Simulation summary

| Formula | Space group | System | Theory | Remark | Result |
|---|---|---|---|---|---|
| orthorhombic ordered Mg$_{0.5}$Zn$_{0.5}$S$_{0.25}$Se$_{0.75}$ | Fmm2 | 1 + 1 superlattice | PBEsol | - | theoretical band-gap energy 1.9 eV |
| orthorhombic Rh$_3$Zr$_2$Hf | Immm | - | PET-MAD-S 1.6 (machine-learned potential) | - | compression modulus 166 GPa |
| tetragonal CuCeOS | P4/nmm | - | r²SCAN | - | net magnetic moment μ 0.2 μB per atom |
| tetragonal In$_2$Ni | I4/mcm | - | vdW-DF3-opt1 | - | electronic density of states near the Fermi level (within about 0.4 eV) 0.474 states/eV per atom |
| orthorhombic PtNiMo$_2$ | Pmm2 | 1 + 1 superlattice | LDA | doubtful: it includes the strain energy of another functional's geometry | enthalpy of formation -0.2 eV/atom |
| monoclinic Co$_4$Ir | C2/m | - | r²SCAN | doubtful: it includes the strain energy of another functional's geometry | enthalpy of formation 0.0 eV/atom |
| monoclinic Zr$_2$Hf$_2$CN$_2$ | P2 | 2 + 2 superlattice | PET-MAD-S 1.6 (machine-learned potential) | - | compression modulus 183 GPa |
| SiP | - | ultrathin sheet, two layers, parallel, P over P | PET-OMat-S+D3(BJ) (machine-learned potential) | - | bilayer E$_{bind}$ per unit area 0.218 J m⁻² |